Crystal & Space group & System & Method & Remark & Result \\
\hline
β-Si3N4(0001) slab with 6.0 NH2 and 6.0 NH surface sites per nm² & - & reaction N-SiH2(NHtBu)* + N → N-SiH(NHtBu)* + NH (hydrogen abstraction by a radical; following N-H* + SiH2(NHtBu)2 → N-SiH2(NHtBu)* + tBuNH2; the grafted Si is bonded to one NH of the surface), simulation box cross-sectional area: 1.50 nm2 & transition-state theory on RPBE//r2SCAN+rVV10 & not checked against measurements & log10 of the rate of crossing the barrier in s⁻¹ (from the gas at 1 Torr, per free site, 100 °C) 2.6; log10 of the rate of crossing the barrier in s⁻¹ (from the gas at 1 Torr, per free site, 200 °C) 3.2; log10 of the rate of crossing the barrier in s⁻¹ (from the gas at 1 Torr, per free site, 300 °C) 3.5; log10 of the rate of crossing the barrier in s⁻¹ (from the gas at 1 Torr, per free site, 400 °C) 3.8 \\
α-cristobalite SiO2(101) with 4.9 single silanols per nm² & - & etch step (*O)SiF(CH3)2 + HF(g) + H2O(g) → *OH + H2O(g) + SiF2(CH3)2(g) (HF breaking the last Si-O back bond, with H2O as the proton's relay), 1.63 nm² cell & RPBE//r2SCAN+rVV10 & r2SCAN+rVV10 missed its lab check on barriers & activation barrier (from the adsorbed state) 1.21 eV; transition-state energy (relative to the separated reactants) 0.47 eV; reverse barrier (from the adsorbed products) 1.17 eV; overall barrier (largest rise from any state to a later one, desorption included) 1.21 eV \\
titanium disilicide (TiSi2) & Cmcm & one Br atom captured by the Si monovacancy, most stable of the nonequivalent Si vacancy sites & r2SCAN+rVV10 on rescaled r2SCAN geometries & not checked against measurements; the lowest interstitial has a host atom off its site, which may take a high barrier to reach; includes the vacancy's move to another kind of site & log10 of the vacancies per host atom needed to trap half of the Br (100 °C) -68.9; log10 of the vacancies per host atom needed to trap half of the Br (400 °C) -38.2; log10 of the vacancies per host atom needed to trap half of the Br (800 °C) -24.0 \\
amorphous In-Ga-Zn-O (In:Ga:Zn = 3:2:1) & - & O atom (bonded to 4 In at 2.14 to 2.23 Å), quenched, defect-free, sample ID 3 & LAK on r2SCAN geometries & such values missed their lab check; a learned potential made the glass & quadrupole coupling C_Q of ¹⁷O -1.45 MHz \\
the reaction RhO(chd)* → RhO* + chd* on Rh(211) & - & chd: 1,3-cyclohexadiene & harmonic transition-state theory on rev-vdW-DF2 & this method missed its lab check on barriers; an adsorbate's ring lies on the surface, and has nearly left its metal; the barrier may be too low, as DFT didn't follow the whole path & log10 of the forward rate constant in s⁻¹ (200 °C) 11.2; log10 of the forward rate constant in s⁻¹ (300 °C) 11.4; log10 of the forward rate constant in s⁻¹ (400 °C) 11.6 \\
H interstitial in the interfacial region of amorphous SiO2 on the (-201) surface of β-Ga2O3 & - & 5.2 Å into the β-Ga2O3 from interface 2, bonded to 1 O at charge +1, bonded to 2 Ga at charge -1 & DFT-r2SCAN & one site in one model; one charge is only metastable; its depth differs with its charge; the same calculation in HSE06 missed its lab check & transition level above valence band of β-Ga2O3 (+1/-1) 3.03 eV \\
otherwise H-covered diamond(111) & - & reaction B(CH3)3(g) → B(CH3)2* + CH3* (dissociative adsorption) at two neighbouring top atoms (bare C and bare C), 0.88 nm² cell & HSE06-D3(BJ)//r2SCAN+rVV10 & not checked against measurements; a structure isn't fully relaxed; its electronic state is in doubt & adsorption energy before reaction (negative if bound) -0.44 eV; reaction energy (from the separated reactants to the product) -2.51 eV \\
Zn_Al point defect close to the interface of amorphous Al2O3 on amorphous InGaZnO4 & - & 0.9 Å into the amorphous Al2O3 from interface 1, at a site bonded to 4 O, Fermi level at the VBM of amorphous InGaZnO4, against hcp Zn and fcc Al & DFT-HSE06 & one site in one model; includes a wider rearrangement of the stack; not converged with the cell's size; a hybrid's energy for a metal is a doubtful reference; not checked against measurements & formation energy (charge +1) 4.61 eV; formation energy (charge 0) 5.96 eV \\
(110) surface of tungsten with a 2×1 superstructure of oxygen in threefold hollows at half-monolayer coverage & - & surface W atom (bonded to H, O and 10 W; 1.1 Å below the adsorbate-free surface's top heavy atom) beside the adsorbed product of the step NH3 → NH2* + H* (NH3 dissociates at a bond to H), adsorbed at an areal density of 0.88/nm² & r2SCAN+rVV10 & the product may have lower forms & bond length W-H 1.84 Å; bond length W-O 2.07 Å; shortest bond length W-W 2.63 Å; longest bond length W-W 3.22 Å \\
amorphous In-Zn-O with In:Zn = 1:2 & - & O atom (bonded to 2 In and 2 Zn; 3.76 Å from the defect) at interstitial H (charge -1; as H on metal; nearest metals Zn at 1.6 Å, In at 2.2 Å, Zn at 2.4 Å, Zn at 3.1 Å and In at 3.3 Å) & LAK on r2SCAN geometries & such values missed their lab check; a learned potential made the glass; usually not the lowest form at this charge & quadrupole coupling C_Q of ¹⁷O 1.97 MHz \\
clean rutile GeO2(110) & - & ordered monolayer of the sulfonic acid C10H5F17O3S (R-SO3H → RSO3* + H*, R = 1H,1H,2H,2H-perfluorodecyl, H* on a surface anion) & BEEF-vdW on rev-vdW-DF2 geometries & not checked against measurements; sensitive to the slab's thickness; a small difference, which magnifies errors & reaction energy per added molecule (on going from 2.24 to 2.80 per nm², negative if favourable) -3.0 eV; reaction energy per added molecule (on going from 2.80 to 3.74 per nm², negative if favourable) -1.1 eV \\
Bi at the Σ7 (321)[-111] symmetric tilt grain boundary in bcc Mo & - & one solute per 0.93 nm² of boundary area & RPBE & only its sign in r2SCAN was checked against measurements & Rice-Wang change in the work of separation per solute atom (negative if embrittling) (solute at its most stable site on either fracture surface) -2.82 eV \\